fluorite-type PtSn2, Zr on the Sn site (Zr(Sn)), 1 in 16 | rMS-RPBEl | mean density of states in a window of roughly ±0.4 eV centred on EF 0.355 states/eV per atom
SmPt2Ge2 (P4/nmm) | HSE06 | mean density of states in a window of roughly ±0.2 eV centred on EF 0.624 states/eV per atom | DOS spin polarization near EF 48.01 % | largest single-site spin moment (m_max) 5.592 μB
Ir2P3N (P21) | HSE06 | theoretical band gap Eg 1.10 eV
W3Ni2N (P4132), neutral N-on-Ni antisite, 24-atom cell | r2SCAN | maximum host-atom displacement 0.138 angstrom
tavorite-type VPO4F, Ti on the vanadium site (Ti(V)), 1 in 4 | r2SCAN | theoretical largest spacing between adjacent energy levels near the Fermi level 1.207 eV | theoretical energy separation between the highest filled and lowest empty states 0.768 eV
CrMoF6 (R-3), neutral antisite Mo on the Cr sublattice (Mo(Cr)), 32-atom cell | PBEsol+DMFT | largest paramagnetic-state d-shell local moment at long times 2.937 μB | maximum instantaneous local moment of a d shell 3.010 μB
Y4BS3 (Cmmm) | r2SCAN | density 4.580 g/cm³ | mean distance to the closest neighbouring atom 2.681 angstrom | lattice parameter a 7.860 angstrom | b lattice parameter 11.02 angstrom | cell length c 3.874 angstrom | average bond length from S to its 6 closest atoms 2.808 angstrom
Y2HfZrN4 (P2/m), neutral Y-on-Hf antisite, 32-atom cell | r2SCAN | average displacement of first-nearest-neighbor atoms away from the defect site 0.097 angstrom | maximum host-atom displacement 0.101 angstrom
ScFeC2 (100) surface (P4/nmm), 5.0 Å film | PBEsol | net magnetization 0.42 μB/atom
MgZn2S2Se (Cm), neutral Zn-site vacancy (V(Zn)) (next to 2 S and 2 Se), 36-atom cell | LDA (remark: doubtful: the moment doesn't fit the electron count, so bands are partly filled on this k-mesh) | total spin magnetic moment of the cell 1.283 μB | largest single-site spin moment (m_max) 0.259 μB
LiTlCl4 (C2/m), neutral Cl-site vacancy (V(Cl)) (next to 2 Li and 1 Tl), 36-atom cell, from the pure elements | r2SCAN+D3(BJ) | ΔEf 1.83 eV
Zr2Ir2CoNiAl2 (P-4m2) | PBEsol | lattice parameter a 4.375 angstrom | cell length c 6.202 angstrom | density 10.33 g/cm³ | mean distance to the closest neighbouring atom 2.679 angstrom | average bond length from Co to its 8 closest atoms 2.680 angstrom
Ca2FeN2 (001) surface (C2/m), 16.9 Å film | HSE06 (remark: not the ground state) | largest single-site spin moment (m_max) 2.693 μB
Cr6CoRu (Pm-3) | optB88-vdW (remark: doubtful: it includes the strain energy of another functional's geometry) | ΔE_mix vs. Pm-3n Cr3Ru and Pm-3n Cr3Co 8.306 meV per atom
ZrTiIr (C2/m), Hf on the Zr site (Hf(Zr)), 1 in 12 | r2SCAN | mean density of states in a window of roughly ±0.4 eV centred on EF 0.710 states/eV per atom
TiNbSi4 (110) surface (F222), 8.3 Å film | PBEsol | work function 4.27 eV